Relaxed structures from a DFT study of the reaction ZrCl4 → ZrCl3* + Cl* (dissociative adsorption) on bare wurtzite ZnO(10-10)

They can include metastable forms, forms that only their symmetry keeps from distorting, and reference structures, such as a clean host or a free molecule. Many lattices were held, and may come from another functional. Learned potentials proposed many of the starting structures, and made any amorphous part.

A slab (4 Cl, 64 O, 64 Zn and 1 Zr atoms), relaxed in r2SCAN+rVV10 with the first 64 atoms held:
133
Lattice="12.9027 0 0 0 10.3924 0 0 0 25" pbc="T T F"
O 1.611 1.972 6
O 4.837 1.972 6
O 8.062 1.972 6
O 11.288 1.972 6
O 1.611 7.168 6
O 4.837 7.168 6
O 8.062 7.168 6
O 11.288 7.168 6
Zn 1.607 0.163 6.344
Zn 4.833 0.163 6.344
Zn 8.059 0.163 6.344
Zn 11.284 0.163 6.344
Zn 1.607 5.359 6.344
Zn 4.833 5.359 6.344
Zn 8.059 5.359 6.344
Zn 11.284 5.359 6.344
Zn 3.224 2.578 6.815
Zn 6.45 2.578 6.815
Zn 9.675 2.578 6.815
Zn 12.901 2.578 6.815
Zn 3.224 7.774 6.815
Zn 6.45 7.774 6.815
Zn 9.675 7.774 6.815
Zn 12.901 7.774 6.815
O 3.22 4.541 6.964
O 6.446 4.541 6.964
O 9.671 4.541 6.964
O 12.897 4.541 6.964
O 3.22 9.737 6.964
O 6.446 9.737 6.964
O 9.671 9.737 6.964
O 12.897 9.737 6.964
O 0.003 1.941 8.765
O 3.228 1.941 8.765
O 6.454 1.941 8.765
O 9.68 1.941 8.765
O 0.003 7.137 8.765
O 3.228 7.137 8.765
O 6.454 7.137 8.765
O 9.68 7.137 8.765
Zn -0.001 5.179 8.878
Zn 3.225 5.179 8.878
Zn 6.45 5.179 8.878
Zn 9.676 5.179 8.878
Zn -0.001 10.376 8.878
Zn 3.225 10.376 8.878
Zn 6.45 10.376 8.878
Zn 9.676 10.376 8.878
Zn 1.616 2.556 9.675
Zn 4.841 2.556 9.675
Zn 8.067 2.556 9.675
Zn 11.293 2.556 9.675
Zn 1.616 7.752 9.675
Zn 4.841 7.752 9.675
Zn 8.067 7.752 9.675
Zn 11.293 7.752 9.675
O 1.612 4.53 9.758
O 4.838 4.53 9.758
O 8.064 4.53 9.758
O 11.289 4.53 9.758
O 1.612 9.726 9.758
O 4.838 9.726 9.758
O 8.064 9.726 9.758
O 11.289 9.726 9.758
O 4.824 1.936 11.578
O 8.091 1.935 11.578
O 1.595 1.958 11.578
O 11.321 1.959 11.579
Zn 1.641 5.171 11.634
Zn 4.849 5.162 11.644
Zn 8.062 5.162 11.643
Zn 11.269 5.171 11.634
O 1.624 7.142 11.564
O 4.832 7.148 11.578
O 8.081 7.147 11.579
O 11.289 7.142 11.564
Zn 1.686 10.386 11.58
Zn 11.228 10.387 11.58
Zn 4.845 10.351 11.659
Zn 8.071 10.351 11.66
O 0.005 9.668 12.311
Zn 3.203 2.585 12.506
Zn 6.458 2.573 12.454
Zn 9.712 2.584 12.506
Zn 0.008 2.687 12.498
O 0.004 4.623 12.532
Zn 0.005 7.7 12.511
Zn 3.209 7.78 12.488
Zn 6.456 7.77 12.463
Zn 9.704 7.78 12.488
O 3.239 4.547 12.553
O 6.455 4.538 12.557
O 9.671 4.547 12.551
O 6.458 9.735 12.582
O 3.214 9.75 12.602
O 9.7 9.751 12.603
Zn 0.006 0.194 13.926
O 3.174 1.934 14.4
O 6.462 1.927 14.377
O 9.746 1.936 14.401
O 0.013 2.039 14.394
O 0.004 7.149 14.415
O 6.456 7.132 14.388
O 3.211 7.157 14.395
O 9.706 7.158 14.396
Zn 0.006 5.129 14.5
Zn 3.23 5.149 14.498
Zn 6.454 5.148 14.519
Zn 9.688 5.15 14.495
Zn 3.19 10.377 14.53
Zn 6.459 10.354 14.542
Zn 9.724 10.379 14.531
Zn 4.82 2.716 14.993
Zn 8.101 2.726 14.991
Zn 4.843 7.937 15.017
Zn 8.072 7.934 15.015
O 1.357 9.779 15.186
O 11.559 9.784 15.188
O 4.839 4.538 15.316
O 8.074 4.547 15.312
O 1.623 4.582 15.321
O 11.291 4.576 15.317
Zn 1.626 7.708 15.299
Zn 11.287 7.718 15.301
O 4.801 9.761 15.332
O 8.115 9.758 15.333
Zn 1.625 2.708 15.381
Zn 11.303 2.703 15.38
Zr 0.01 9.977 16.676
Cl 1.644 1.448 17.383
Cl 11.286 1.453 17.384
Cl 1.622 8.137 17.58
Cl 11.294 8.144 17.582

A slab (4 Cl, 64 O, 64 Zn and 1 Zr atoms), relaxed in r2SCAN+rVV10 with the first 64 atoms held:
133
Lattice="12.9027 0 0 0 10.3924 0 0 0 25" pbc="T T F"
O 1.611 1.972 6
O 4.837 1.972 6
O 8.062 1.972 6
O 11.288 1.972 6
O 1.611 7.168 6
O 4.837 7.168 6
O 8.062 7.168 6
O 11.288 7.168 6
Zn 1.607 0.163 6.344
Zn 4.833 0.163 6.344
Zn 8.059 0.163 6.344
Zn 11.284 0.163 6.344
Zn 1.607 5.359 6.344
Zn 4.833 5.359 6.344
Zn 8.059 5.359 6.344
Zn 11.284 5.359 6.344
Zn 3.224 2.578 6.815
Zn 6.45 2.578 6.815
Zn 9.675 2.578 6.815
Zn 12.901 2.578 6.815
Zn 3.224 7.774 6.815
Zn 6.45 7.774 6.815
Zn 9.675 7.774 6.815
Zn 12.901 7.774 6.815
O 3.22 4.541 6.964
O 6.446 4.541 6.964
O 9.671 4.541 6.964
O 12.897 4.541 6.964
O 3.22 9.737 6.964
O 6.446 9.737 6.964
O 9.671 9.737 6.964
O 12.897 9.737 6.964
O 0.003 1.941 8.765
O 3.228 1.941 8.765
O 6.454 1.941 8.765
O 9.68 1.941 8.765
O 0.003 7.137 8.765
O 3.228 7.137 8.765
O 6.454 7.137 8.765
O 9.68 7.137 8.765
Zn -0.001 5.179 8.878
Zn 3.225 5.179 8.878
Zn 6.45 5.179 8.878
Zn 9.676 5.179 8.878
Zn -0.001 10.376 8.878
Zn 3.225 10.376 8.878
Zn 6.45 10.376 8.878
Zn 9.676 10.376 8.878
Zn 1.616 2.556 9.675
Zn 4.841 2.556 9.675
Zn 8.067 2.556 9.675
Zn 11.293 2.556 9.675
Zn 1.616 7.752 9.675
Zn 4.841 7.752 9.675
Zn 8.067 7.752 9.675
Zn 11.293 7.752 9.675
O 1.612 4.53 9.758
O 4.838 4.53 9.758
O 8.064 4.53 9.758
O 11.289 4.53 9.758
O 1.612 9.726 9.758
O 4.838 9.726 9.758
O 8.064 9.726 9.758
O 11.289 9.726 9.758
O 4.822 1.934 11.578
O 8.092 1.935 11.578
O 1.595 1.958 11.578
O 11.32 1.959 11.58
Zn 1.64 5.172 11.634
Zn 4.847 5.163 11.643
Zn 8.065 5.161 11.643
Zn 11.268 5.17 11.634
O 1.624 7.143 11.563
O 4.831 7.148 11.579
O 8.082 7.147 11.578
O 11.288 7.142 11.563
Zn 1.683 10.386 11.58
Zn 11.226 10.388 11.58
Zn 4.84 10.349 11.66
Zn 8.067 10.35 11.661
O 0.003 9.667 12.31
Zn 3.202 2.585 12.505
Zn 6.457 2.57 12.451
Zn 9.711 2.585 12.508
Zn 0.008 2.689 12.496
O 0.004 4.625 12.534
Zn 0.005 7.7 12.51
Zn 3.208 7.78 12.488
Zn 6.457 7.771 12.46
Zn 9.704 7.778 12.488
O 3.238 4.547 12.552
O 6.455 4.535 12.551
O 9.672 4.547 12.555
O 3.211 9.75 12.604
O 6.454 9.735 12.584
O 9.698 9.749 12.603
Zn 0.002 0.195 13.924
O 3.175 1.933 14.4
O 6.458 1.924 14.375
O 9.744 1.934 14.402
O 0.01 2.039 14.392
O 0.006 7.149 14.413
O 6.457 7.131 14.385
O 3.209 7.157 14.395
O 9.705 7.156 14.395
Zn 0.004 5.128 14.504
Zn 3.224 5.149 14.497
Zn 6.457 5.147 14.509
Zn 9.687 5.148 14.502
Zn 3.191 10.377 14.531
Zn 6.454 10.352 14.546
Zn 9.72 10.377 14.529
Zn 4.82 2.724 14.989
Zn 8.097 2.719 14.991
Zn 4.843 7.933 15.015
Zn 8.072 7.933 15.015
O 1.354 9.784 15.183
O 11.557 9.784 15.185
O 4.84 4.545 15.31
O 8.071 4.541 15.311
O 1.621 4.576 15.321
O 11.291 4.574 15.322
Zn 1.626 7.719 15.295
Zn 11.288 7.719 15.294
O 4.798 9.756 15.337
O 8.113 9.757 15.335
Zn 1.624 2.702 15.38
Zn 11.302 2.7 15.38
Zr 0.006 9.978 16.675
Cl 1.639 1.447 17.383
Cl 11.281 1.449 17.386
Cl 1.621 8.143 17.578
Cl 11.297 8.139 17.578

A slab (4 Cl, 64 O, 64 Zn and 1 Zr atoms), relaxed in r2SCAN+rVV10 with the first 64 atoms held:
133
Lattice="12.9027 0 0 0 10.3924 0 0 0 25" pbc="T T F"
O 1.611 1.972 6
O 4.837 1.972 6
O 8.062 1.972 6
O 11.288 1.972 6
O 1.611 7.168 6
O 4.837 7.168 6
O 8.062 7.168 6
O 11.288 7.168 6
Zn 1.607 0.163 6.344
Zn 4.833 0.163 6.344
Zn 8.059 0.163 6.344
Zn 11.284 0.163 6.344
Zn 1.607 5.359 6.344
Zn 4.833 5.359 6.344
Zn 8.059 5.359 6.344
Zn 11.284 5.359 6.344
Zn 3.224 2.578 6.815
Zn 6.45 2.578 6.815
Zn 9.675 2.578 6.815
Zn 12.901 2.578 6.815
Zn 3.224 7.774 6.815
Zn 6.45 7.774 6.815
Zn 9.675 7.774 6.815
Zn 12.901 7.774 6.815
O 3.22 4.541 6.964
O 6.446 4.541 6.964
O 9.671 4.541 6.964
O 12.897 4.541 6.964
O 3.22 9.737 6.964
O 6.446 9.737 6.964
O 9.671 9.737 6.964
O 12.897 9.737 6.964
O 0.003 1.941 8.765
O 3.228 1.941 8.765
O 6.454 1.941 8.765
O 9.68 1.941 8.765
O 0.003 7.137 8.765
O 3.228 7.137 8.765
O 6.454 7.137 8.765
O 9.68 7.137 8.765
Zn -0.001 5.179 8.878
Zn 3.225 5.179 8.878
Zn 6.45 5.179 8.878
Zn 9.676 5.179 8.878
Zn -0.001 10.376 8.878
Zn 3.225 10.376 8.878
Zn 6.45 10.376 8.878
Zn 9.676 10.376 8.878
Zn 1.616 2.556 9.675
Zn 4.841 2.556 9.675
Zn 8.067 2.556 9.675
Zn 11.293 2.556 9.675
Zn 1.616 7.752 9.675
Zn 4.841 7.752 9.675
Zn 8.067 7.752 9.675
Zn 11.293 7.752 9.675
O 1.612 4.53 9.758
O 4.838 4.53 9.758
O 8.064 4.53 9.758
O 11.289 4.53 9.758
O 1.612 9.726 9.758
O 4.838 9.726 9.758
O 8.064 9.726 9.758
O 11.289 9.726 9.758
O 1.57 7.121 11.534
O 4.888 7.121 11.534
O 4.832 1.949 11.57
O 8.048 1.924 11.575
O 11.313 1.925 11.574
O 1.626 1.95 11.57
Zn 1.59 5.144 11.636
Zn 4.866 5.145 11.636
Zn 8.075 5.166 11.64
Zn 11.286 5.166 11.64
O 8.053 7.154 11.59
O 11.311 7.154 11.589
Zn 1.56 10.388 11.596
Zn 4.902 10.387 11.596
Zn 8.05 10.34 11.676
Zn 11.312 10.34 11.674
Zn 3.229 7.726 12.335
Zn 9.68 2.564 12.45
O 3.23 9.703 12.392
Zn 0.025 2.583 12.5
Zn 3.229 2.606 12.51
Zn 6.432 2.583 12.501
O 3.228 4.548 12.488
O 9.681 4.533 12.549
Zn 0.026 7.775 12.516
Zn 6.433 7.773 12.515
Zn 9.682 7.777 12.462
O 6.472 4.548 12.554
O 12.887 4.548 12.557
O 0.042 9.745 12.645
O 6.418 9.743 12.645
O 9.681 9.74 12.587
Zn 3.231 0.023 14.124
O 3.231 7.145 14.171
O 0.063 1.928 14.388
O 3.229 1.932 14.394
O 6.396 1.925 14.387
O 9.683 1.934 14.379
Zn 3.229 5.154 14.411
O 9.684 7.132 14.387
Zn 9.68 5.144 14.504
Zn 0.005 5.165 14.501
Zn 6.455 5.164 14.498
O 0.057 7.179 14.451
O 6.405 7.178 14.45
Zn 0.07 10.377 14.59
Zn 6.388 10.374 14.591
Zn 9.682 10.362 14.551
Zn 8.034 2.722 14.986
Zn 11.329 2.727 14.987
Zn 8.07 7.938 15.015
Zn 11.297 7.94 15.018
Zn 1.719 7.734 15.209
Zn 4.743 7.733 15.209
Zn 1.634 2.73 15.317
Zn 4.825 2.729 15.316
O 8.063 4.546 15.307
O 11.298 4.55 15.31
O 1.634 4.6 15.265
O 4.825 4.598 15.262
O 8.028 9.76 15.347
O 11.335 9.761 15.349
O 1.831 9.731 15.458
O 4.629 9.73 15.457
Zr 3.229 10.187 16.953
Cl 3.231 7.487 17.131
Cl 1.544 1.661 17.371
Cl 4.918 1.657 17.37
Cl 3.219 9.827 19.293

A slab (4 Cl, 64 O, 64 Zn and 1 Zr atoms), relaxed in r2SCAN+rVV10 with the first 64 atoms held:
133
Lattice="12.9027 0 0 0 10.3924 0 0 0 25" pbc="T T F"
O 1.611 1.972 6
O 4.837 1.972 6
O 8.062 1.972 6
O 11.288 1.972 6
O 1.611 7.168 6
O 4.837 7.168 6
O 8.062 7.168 6
O 11.288 7.168 6
Zn 1.607 0.163 6.344
Zn 4.833 0.163 6.344
Zn 8.059 0.163 6.344
Zn 11.284 0.163 6.344
Zn 1.607 5.359 6.344
Zn 4.833 5.359 6.344
Zn 8.059 5.359 6.344
Zn 11.284 5.359 6.344
Zn 3.224 2.578 6.815
Zn 6.45 2.578 6.815
Zn 9.676 2.578 6.815
Zn 12.901 2.578 6.815
Zn 3.224 7.774 6.815
Zn 6.45 7.774 6.815
Zn 9.676 7.774 6.815
Zn 12.901 7.774 6.815
O 3.22 4.541 6.964
O 6.446 4.541 6.964
O 9.672 4.541 6.964
O 12.897 4.541 6.964
O 3.22 9.737 6.964
O 6.446 9.737 6.964
O 9.672 9.737 6.964
O 12.897 9.737 6.964
O 0.003 1.941 8.765
O 3.228 1.941 8.765
O 6.454 1.941 8.765
O 9.68 1.941 8.765
O 0.003 7.137 8.765
O 3.228 7.137 8.765
O 6.454 7.137 8.765
O 9.68 7.137 8.765
Zn -0.001 5.179 8.878
Zn 3.225 5.179 8.878
Zn 6.45 5.179 8.878
Zn 9.676 5.179 8.878
Zn -0.001 10.376 8.878
Zn 3.225 10.376 8.878
Zn 6.45 10.376 8.878
Zn 9.676 10.376 8.878
Zn 1.616 2.556 9.675
Zn 4.841 2.556 9.675
Zn 8.067 2.556 9.675
Zn 11.293 2.556 9.675
Zn 1.616 7.752 9.675
Zn 4.841 7.752 9.675
Zn 8.067 7.752 9.675
Zn 11.293 7.752 9.675
O 1.612 4.53 9.758
O 4.838 4.53 9.758
O 8.064 4.53 9.758
O 11.289 4.53 9.758
O 1.612 9.726 9.758
O 4.838 9.726 9.758
O 8.064 9.726 9.758
O 11.289 9.726 9.758
O 1.627 1.942 11.563
O 4.834 1.949 11.578
O 8.084 1.949 11.578
O 11.291 1.944 11.564
Zn 1.689 5.19 11.58
Zn 11.233 5.19 11.581
O 4.824 7.131 11.579
O 8.093 7.13 11.578
O 1.599 7.153 11.579
O 11.319 7.153 11.579
Zn 1.642 10.363 11.635
Zn 4.847 10.356 11.643
Zn 8.064 10.356 11.643
Zn 11.27 10.365 11.634
Zn 4.845 5.154 11.66
Zn 8.075 5.153 11.66
O 0.009 4.466 12.309
Zn 0.009 2.499 12.51
Zn 3.21 2.58 12.489
Zn 6.46 2.572 12.461
Zn 9.705 2.581 12.488
Zn 3.205 7.779 12.512
Zn 6.46 7.764 12.456
Zn 9.712 7.778 12.51
Zn 0.008 7.88 12.495
O 0.004 9.815 12.533
O 6.46 4.536 12.581
O 3.215 4.55 12.604
O 9.704 4.551 12.603
O 3.239 9.741 12.554
O 6.456 9.729 12.552
O 9.672 9.74 12.552
Zn 0.008 5.381 13.926
O 0.012 1.946 14.414
O 6.462 1.928 14.385
O 3.214 1.955 14.396
O 9.71 1.954 14.395
O 3.175 7.123 14.404
O 6.46 7.115 14.38
O 9.743 7.124 14.404
O 0.009 7.227 14.39
Zn 3.194 5.174 14.532
Zn 6.462 5.15 14.543
Zn 9.725 5.174 14.532
Zn 0.008 10.318 14.502
Zn 3.231 10.339 14.5
Zn 6.459 10.336 14.51
Zn 9.691 10.338 14.496
Zn 4.848 2.732 15.015
Zn 8.077 2.727 15.018
Zn 4.82 7.907 14.999
Zn 8.099 7.911 14.998
O 1.359 4.578 15.187
O 11.56 4.578 15.186
Zn 1.632 2.509 15.301
Zn 11.294 2.51 15.298
O 4.804 4.555 15.333
O 8.117 4.552 15.334
O 4.844 9.73 15.312
O 8.076 9.734 15.311
O 1.625 9.765 15.319
O 11.294 9.763 15.319
Zn 1.619 7.891 15.378
Zn 11.302 7.889 15.379
Zr 0.009 4.773 16.676
Cl 1.638 6.638 17.384
Cl 11.28 6.636 17.383
Cl 1.627 2.939 17.581
Cl 11.301 2.934 17.58

A slab (4 Cl, 64 O, 64 Zn and 1 Zr atoms), relaxed in r2SCAN+rVV10 with the first 64 atoms held:
133
Lattice="12.9027 0 0 0 10.3924 0 0 0 25" pbc="T T F"
O 1.611 1.972 6
O 4.837 1.972 6
O 8.062 1.972 6
O 11.288 1.972 6
O 1.611 7.168 6
O 4.837 7.168 6
O 8.062 7.168 6
O 11.288 7.168 6
Zn 1.607 0.163 6.344
Zn 4.833 0.163 6.344
Zn 8.059 0.163 6.344
Zn 11.284 0.163 6.344
Zn 1.607 5.359 6.344
Zn 4.833 5.359 6.344
Zn 8.059 5.359 6.344
Zn 11.284 5.359 6.344
Zn 3.224 2.578 6.815
Zn 6.45 2.578 6.815
Zn 9.675 2.578 6.815
Zn 12.901 2.578 6.815
Zn 3.224 7.774 6.815
Zn 6.45 7.774 6.815
Zn 9.675 7.774 6.815
Zn 12.901 7.774 6.815
O 3.22 4.541 6.964
O 6.446 4.541 6.964
O 9.671 4.541 6.964
O 12.897 4.541 6.964
O 3.22 9.737 6.964
O 6.446 9.737 6.964
O 9.671 9.737 6.964
O 12.897 9.737 6.964
O 0.003 1.941 8.765
O 3.228 1.941 8.765
O 6.454 1.941 8.765
O 9.68 1.941 8.765
O 0.003 7.137 8.765
O 3.228 7.137 8.765
O 6.454 7.137 8.765
O 9.68 7.137 8.765
Zn -0.001 5.179 8.878
Zn 3.225 5.179 8.878
Zn 6.45 5.179 8.878
Zn 9.676 5.179 8.878
Zn -0.001 10.376 8.878
Zn 3.225 10.376 8.878
Zn 6.45 10.376 8.878
Zn 9.676 10.376 8.878
Zn 1.616 2.556 9.675
Zn 4.841 2.556 9.675
Zn 8.067 2.556 9.675
Zn 11.293 2.556 9.675
Zn 1.616 7.752 9.675
Zn 4.841 7.752 9.675
Zn 8.067 7.752 9.675
Zn 11.293 7.752 9.675
O 1.612 4.53 9.758
O 4.838 4.53 9.758
O 8.064 4.53 9.758
O 11.289 4.53 9.758
O 1.612 9.726 9.758
O 4.838 9.726 9.758
O 8.064 9.726 9.758
O 11.289 9.726 9.758
O 1.634 7.121 11.534
O 4.865 7.138 11.549
Zn 1.684 0.005 11.564
Zn 11.224 0.002 11.577
O 4.826 1.931 11.575
O 8.087 1.938 11.574
O 1.572 1.962 11.591
O 11.323 1.965 11.597
Zn 1.652 5.153 11.64
Zn 4.846 5.161 11.646
Zn 8.043 5.184 11.642
Zn 11.274 5.172 11.632
O 11.289 7.148 11.583
O 8.057 7.169 11.611
Zn 4.851 10.347 11.662
Zn 8.052 10.348 11.653
O 0.004 9.647 12.301
Zn 3.243 7.794 12.433
Zn 3.205 2.563 12.506
Zn 6.453 2.58 12.457
Zn 9.696 2.615 12.484
Zn 0.002 2.672 12.543
O 3.244 4.514 12.54
O 0.003 4.608 12.545
Zn 0.042 7.672 12.491
Zn 9.689 7.784 12.498
O 6.455 4.546 12.571
O 9.666 4.578 12.551
Zn 6.414 7.763 12.556
O 6.458 9.732 12.581
O 3.198 9.769 12.585
O 9.697 9.757 12.592
Zn 0.065 0.125 13.914
O 3.236 7.144 14.239
O 3.152 1.901 14.399
O 6.463 1.914 14.368
O 9.715 1.978 14.381
O 0.094 7.199 14.428
Zn 9.652 0.035 14.484
O 0.01 1.95 14.484
Zn 0.025 5.172 14.497
Zn 3.253 5.187 14.477
Zn 6.423 5.187 14.537
Zn 9.685 5.201 14.491
O 6.37 7.17 14.493
O 9.729 7.222 14.459
Zn 3.206 10.338 14.523
Zn 6.437 10.326 14.546
Zn 4.809 2.686 14.979
Zn 8.061 2.775 14.975
Zn 8.023 7.927 15.04
Zn 11.369 7.833 15.185
O 11.488 9.855 15.212
Zn 11.264 2.754 15.323
O 4.829 4.502 15.309
O 1.635 4.597 15.294
O 8.073 4.596 15.304
O 11.301 4.621 15.291
O 4.802 9.75 15.315
O 1.358 9.765 15.334
O 8.109 9.759 15.343
Zn 1.652 2.738 15.369
Zn 1.734 7.657 15.367
Zn 4.701 7.857 15.363
Zr 12.843 10.272 16.626
Cl 3.111 7.529 17.186
Cl 11.162 1.617 17.407
Cl 1.614 1.594 17.46
Cl 12.307 8.126 17.645

A slab (4 Cl, 64 O, 64 Zn and 1 Zr atoms), relaxed in r2SCAN+rVV10 with the first 64 atoms held:
133
Lattice="12.9027 0 0 0 10.3924 0 0 0 25" pbc="T T F"
O 1.611 1.972 6
O 4.837 1.972 6
O 8.062 1.972 6
O 11.288 1.972 6
O 1.611 7.168 6
O 4.837 7.168 6
O 8.062 7.168 6
O 11.288 7.168 6
Zn 1.607 0.163 6.344
Zn 4.833 0.163 6.344
Zn 8.059 0.163 6.344
Zn 11.284 0.163 6.344
Zn 1.607 5.359 6.344
Zn 4.833 5.359 6.344
Zn 8.059 5.359 6.344
Zn 11.284 5.359 6.344
Zn 3.224 2.578 6.815
Zn 6.45 2.578 6.815
Zn 9.675 2.578 6.815
Zn 12.901 2.578 6.815
Zn 3.224 7.774 6.815
Zn 6.45 7.774 6.815
Zn 9.675 7.774 6.815
Zn 12.901 7.774 6.815
O 3.22 4.541 6.964
O 6.446 4.541 6.964
O 9.671 4.541 6.964
O 12.897 4.541 6.964
O 3.22 9.737 6.964
O 6.446 9.737 6.964
O 9.671 9.737 6.964
O 12.897 9.737 6.964
O 0.003 1.941 8.765
O 3.228 1.941 8.765
O 6.454 1.941 8.765
O 9.68 1.941 8.765
O 0.003 7.137 8.765
O 3.228 7.137 8.765
O 6.454 7.137 8.765
O 9.68 7.137 8.765
Zn -0.001 5.179 8.878
Zn 3.225 5.179 8.878
Zn 6.45 5.179 8.878
Zn 9.676 5.179 8.878
Zn -0.001 10.376 8.878
Zn 3.225 10.376 8.878
Zn 6.45 10.376 8.878
Zn 9.676 10.376 8.878
Zn 1.616 2.556 9.675
Zn 4.841 2.556 9.675
Zn 8.067 2.556 9.675
Zn 11.293 2.556 9.675
Zn 1.616 7.752 9.675
Zn 4.841 7.752 9.675
Zn 8.067 7.752 9.675
Zn 11.293 7.752 9.675
O 1.612 4.53 9.758
O 4.838 4.53 9.758
O 8.064 4.53 9.758
O 11.289 4.53 9.758
O 1.612 9.726 9.758
O 4.838 9.726 9.758
O 8.064 9.726 9.758
O 11.289 9.726 9.758
O 1.624 7.132 11.535
O 4.858 7.131 11.548
O 4.85 1.915 11.571
O 8.093 1.923 11.578
O 11.291 1.942 11.564
O 1.598 1.954 11.565
Zn 1.653 5.165 11.635
Zn 4.846 5.155 11.646
Zn 8.048 5.174 11.643
Zn 11.264 5.178 11.631
O 8.055 7.158 11.607
O 11.291 7.155 11.582
Zn 1.641 10.387 11.59
Zn 11.249 10.369 11.599
Zn 4.85 10.329 11.666
Zn 8.068 10.332 11.667
Zn 12.884 2.66 12.429
Zn 3.238 7.804 12.42
O 0.003 9.69 12.43
Zn 3.232 2.539 12.467
Zn 6.47 2.571 12.462
Zn 9.698 2.581 12.509
O 3.239 4.494 12.539
O 9.666 4.546 12.546
O 0.003 4.604 12.52
Zn 0.035 7.709 12.491
Zn 9.686 7.778 12.5
O 6.453 4.536 12.57
Zn 6.414 7.743 12.557
O 6.459 9.712 12.579
O 9.709 9.75 12.618
O 3.186 9.775 12.595
Zn 12.88 0.049 14.143
O 3.237 7.153 14.222
O 0.021 1.967 14.307
O 3.162 1.869 14.398
O 6.468 1.885 14.368
O 9.755 1.931 14.423
O 0.087 7.226 14.413
O 9.699 7.172 14.428
Zn 3.282 5.203 14.458
Zn 6.431 5.161 14.539
Zn 9.664 5.161 14.487
Zn 12.893 5.214 14.452
O 6.362 7.144 14.493
Zn 3.194 10.295 14.537
Zn 6.436 10.294 14.545
Zn 9.705 10.362 14.546
Zn 4.825 2.663 14.978
Zn 8.085 2.713 14.983
Zn 1.611 2.843 14.968
Zn 8.019 7.905 15.036
Zn 11.339 2.735 15.27
O 4.824 4.478 15.3
O 8.065 4.536 15.304
O 11.301 4.608 15.267
O 1.623 4.654 15.271
Zn 11.315 7.73 15.259
O 4.799 9.727 15.324
O 8.104 9.735 15.346
Zn 1.73 7.548 15.381
Zn 4.702 7.831 15.378
O 11.451 9.768 15.399
O 1.381 9.781 15.534
Zr 12.896 9.911 16.916
Cl 3.131 7.391 17.168
Cl 11.95 1.798 17.357
Cl 12.031 7.631 17.507
Cl 1.142 10.066 18.981

A slab (4 Cl, 64 O, 64 Zn and 1 Zr atoms), relaxed in r2SCAN+rVV10 with the first 64 atoms held:
133
Lattice="12.9027 0 0 0 10.3924 0 0 0 25" pbc="T T F"
O 1.611 1.972 6
O 4.837 1.972 6
O 8.062 1.972 6
O 11.288 1.972 6
O 1.611 7.168 6
O 4.837 7.168 6
O 8.062 7.168 6
O 11.288 7.168 6
Zn 1.607 0.163 6.344
Zn 4.833 0.163 6.344
Zn 8.059 0.163 6.344
Zn 11.284 0.163 6.344
Zn 1.607 5.359 6.344
Zn 4.833 5.359 6.344
Zn 8.059 5.359 6.344
Zn 11.284 5.359 6.344
Zn 3.224 2.578 6.815
Zn 6.45 2.578 6.815
Zn 9.676 2.578 6.815
Zn 12.901 2.578 6.815
Zn 3.224 7.774 6.815
Zn 6.45 7.774 6.815
Zn 9.676 7.774 6.815
Zn 12.901 7.774 6.815
O 3.22 4.541 6.964
O 6.446 4.541 6.964
O 9.672 4.541 6.964
O 12.897 4.541 6.964
O 3.22 9.737 6.964
O 6.446 9.737 6.964
O 9.672 9.737 6.964
O 12.897 9.737 6.964
O 0.003 1.941 8.765
O 3.228 1.941 8.765
O 6.454 1.941 8.765
O 9.68 1.941 8.765
O 0.003 7.137 8.765
O 3.228 7.137 8.765
O 6.454 7.137 8.765
O 9.68 7.137 8.765
Zn -0.001 5.179 8.878
Zn 3.225 5.179 8.878
Zn 6.45 5.179 8.878
Zn 9.676 5.179 8.878
Zn -0.001 10.376 8.878
Zn 3.225 10.376 8.878
Zn 6.45 10.376 8.878
Zn 9.676 10.376 8.878
Zn 1.616 2.556 9.675
Zn 4.841 2.556 9.675
Zn 8.067 2.556 9.675
Zn 11.293 2.556 9.675
Zn 1.616 7.752 9.675
Zn 4.841 7.752 9.675
Zn 8.067 7.752 9.675
Zn 11.293 7.752 9.675
O 1.612 4.53 9.758
O 4.838 4.53 9.758
O 8.064 4.53 9.758
O 11.289 4.53 9.758
O 1.612 9.726 9.758
O 4.838 9.726 9.758
O 8.064 9.726 9.758
O 11.289 9.726 9.758
O 1.634 7.12 11.534
O 4.863 7.138 11.549
Zn 1.684 0.005 11.565
Zn 11.23 0.003 11.577
O 4.828 1.931 11.575
O 8.088 1.938 11.574
O 1.574 1.962 11.591
O 11.325 1.966 11.597
Zn 1.651 5.151 11.64
Zn 4.846 5.161 11.646
Zn 8.044 5.183 11.643
Zn 11.274 5.171 11.633
O 11.289 7.148 11.584
O 8.055 7.169 11.61
Zn 4.852 10.346 11.663
Zn 8.055 10.349 11.653
O 0.006 9.647 12.307
Zn 3.241 7.793 12.434
Zn 3.206 2.563 12.507
Zn 6.454 2.581 12.458
Zn 9.699 2.615 12.485
Zn 0.005 2.671 12.545
O 3.244 4.514 12.54
O 0.003 4.608 12.546
Zn 0.043 7.672 12.489
Zn 9.686 7.786 12.493
O 6.455 4.546 12.572
O 9.666 4.578 12.552
Zn 6.413 7.763 12.555
O 6.46 9.732 12.58
O 3.199 9.768 12.585
O 9.701 9.759 12.593
Zn 0.059 0.124 13.922
O 3.233 7.145 14.24
O 3.152 1.901 14.4
O 6.464 1.915 14.37
O 9.717 1.979 14.383
O 0.095 7.199 14.429
Zn 9.653 0.036 14.485
O 0.008 1.952 14.483
Zn 0.025 5.17 14.497
Zn 3.254 5.187 14.476
Zn 6.423 5.186 14.538
Zn 9.684 5.2 14.492
O 6.367 7.169 14.491
O 9.723 7.22 14.452
Zn 3.208 10.336 14.522
Zn 6.439 10.326 14.545
Zn 4.81 2.683 14.982
Zn 8.063 2.775 14.976
Zn 8.02 7.927 15.036
Zn 11.365 7.84 15.158
O 11.488 9.85 15.224
Zn 11.265 2.756 15.328
O 4.829 4.499 15.309
O 1.635 4.597 15.293
O 8.072 4.595 15.304
O 11.301 4.624 15.294
O 1.359 9.764 15.334
O 4.804 9.751 15.315
O 8.111 9.757 15.342
Zn 1.652 2.739 15.369
Zn 1.733 7.656 15.371
Zn 4.7 7.858 15.362
Zr 12.853 10.272 16.636
Cl 3.116 7.529 17.186
Cl 11.168 1.619 17.408
Cl 1.623 1.597 17.462
Cl 12.347 8.147 17.682
